With PET-OMat-S (machine-learned potential), we obtain for Pb3CdSe4 [P4/mmm] (P4mm order) an energy relative to the P4/mmm ordering of 0.000 meV per atom.

With WC, we obtain for Fe6IrGa [R-3m] a near-Fermi-level density of states (DOS, window half-width ≈ 0.2 eV) of 0.810 states/eV per atom, a spin polarization near the Fermi level of -34.26 % and a highest spin magnetic moment among all atomic sites of 2.564 μB.

With EAM (force field), we obtain for Pt2CuAl4 [I4/mmm] a frequency of the lowest Γ-point optical mode (negative values denote imaginary frequencies) of 60.15 1/cm.

Calculations on Lu2Pt2In [P4/mbm] with SevenNet-0 (machine-learned potential) yield an elastic constant C44 of 32.03 GPa, an isotropic Poisson ratio (VRH) of 0.383, a polycrystalline P-wave velocity of 3.271 km s⁻¹, a speed of sound (shear waves, polycrystal) of 1.424 km s⁻¹ and a θD^el of 172.7 K.

Calculations on Mg5CrNi2O8 [P4/mmm] with GGA-PBEsol yield a near-Fermi-level density of states (DOS, window half-width ≈ 0.4 eV) of 0.214 states/eV per atom, a spin polarization near the Fermi level of -40.01 % and a highest spin magnetic moment among all atomic sites of 2.796 μB.

Calculations on a freestanding sheet of ordered Hf0.8Zr0.2Se2 (+3% biaxial strain in its plane) with r²SCAN yield a theoretical energy band gap of 1.3 eV.

With HSE, we obtain for Sr2BiTaO6 [Fm-3m] an E_f of -2.5 eV/atom.

With r²SCAN+D3(BJ), we obtain for BiTeF [P3m1] a volume per atom of 25 Å³/atom.